crystal	space group	theory	remark	result
C₆H₄CuN₅	P1̄, no. 2	r2SCAN + spin-orbit coupling	-	valence-band spin-splitting energy 0.00 meV; spin-splitting parameter α of the valence band 0.00 eV Å; conduction-electron spin splitting 0.00 meV; coefficient α of the linear-in-k spin splitting in the conduction band 0.00 eV Å
Na2SrZn2O4	C2/m	r2SCAN	-	effective mass of electrons at an angle of 21° to the normal of the ab plane 0.32 m_0; electron effective mass along an axis tilted 2 degrees from [101̄] 0.47 m_0; effective electron mass in the b direction 0.48 m_0
PuGeF₇	P2₁, no. 4	HSE06	-	calculated min. direct gap 3.67 eV
C₆H₁₆Cl₂N₂O₃	P2₁, no. 4	r2SCAN+rVV10	-	energy above the convex hull 155 meV per atom; cohesive energy of the solid 4.09 eV atom⁻¹; ρ 1.59 g/cm3
Fe₂Rh₃Pd	P4/mmm, no. 123	r2SCAN	-	interband part of Im ε(ω) at a photon energy of 0.5 eV 55; interband part of Im ε(ω) at a photon energy of 0.75 eV 54; interband part of Im ε(ω) at a photon energy of 1 eV 42; interband part of Im ε(ω) at a photon energy of 1.25 eV 38; interband part of Im ε(ω) at a photon energy of 1.5 eV 37; interband part of Im ε(ω) at a photon energy of 2 eV 29
Sr₂BiI	R3̄m, no. 166	r2SCAN+rVV10 shifted to the HSE06 gap	-	long-wavelength index of refraction 2.58; electronic contribution to the dielectric constant 6.65; refractive index n (λ = 589 nm) 3.07; long-wavelength Δn 0.050; Δn at 589 nm 0.044; direct absorption onset at α = 1 μm⁻¹ 1.68 eV
W₈Mo	I4/mmm, no. 139	r2SCAN	-	G-modulus 157 GPa; elastic modulus 405 GPa; Poisson's ratio (μ) 0.29; ρ 18.2 g/cm3; bulk modulus (K) 315 GPa; AU 0.04
FrFeVF₆	Imma, no. 74	r2SCAN+U	-	magnetization M 0.00 μB per atom
RbThTe₂Cl	P2₁/m, no. 11	r2SCAN+rVV10	-	VB1–VB2 splitting 0.12 eV
CaPt₃In₂	P6/mmm, no. 191	r2SCAN	-	400–700 nm absorption cross section per volume of a sphere in water in the small-particle limit 26 μm²/μm³; 700–1350 nm absorption cross section per volume of a sphere in water in the small-particle limit 4.0 μm²/μm³
RaGa₂Sb₂O₇	R32, no. 155	r2SCAN	-	Bader partial charge averaged over Ra sites 1.74 e; Bader partial charge averaged over Ga sites 1.94 e; Bader partial charge averaged over Sb sites 1.86 e; Bader partial charge averaged over O sites -1.33 e
Ba₅Ga₆O₁₄	Cmc2₁, no. 36	r2SCAN	-	effective electron mass in the a direction 0.33 m_0; effective electron mass in the b direction 0.38 m_0; electron m* (∥ c) 0.49 m_0
CaMnNb₂N₄	Cmcm, no. 63	r2SCAN	metallic, and in good metals electrons carry most of the heat	B/G ratio 1.68; longitudinal sound velocity 7.63 km/s; S-wave velocity VS 4.40 km/s; average sound velocity 4.88 km/s; Debye temperature θD 644 K; lower limit of lattice thermal conductivity 1.8 W/m-K
YSc₂AlO	P4/mmm, no. 123	r2SCAN	-	interband part of Im ε(ω) at a photon energy of 3 eV 9.6; interband part of Im ε(ω) at a photon energy of 5 eV 5.6
Na₃ErV₂O₈	P2₁/c, no. 14	r2SCAN	-	average volume of sodium atoms by Bader partitioning 8.7 Å^3; average volume of erbium atoms by Bader partitioning 12.8 Å^3; average volume of vanadium atoms by Bader partitioning 7.5 Å^3; average volume of oxygen atoms by Bader partitioning 16.9 Å^3
Rb₃Bi₃US₈	R3̄m, no. 166	r2SCAN+rVV10	-	n-type DOS effective mass 4.5 m_0; conduction band effective density of states Nc at room temperature 2.4e+20 per cm³; energy difference from the first conduction band to the next with the same spin 0.00 eV; hole mass 19 m_0; hole density-of-states effective mass 9.1 m_0; Nv at room temperature 6.9e+20 per cm³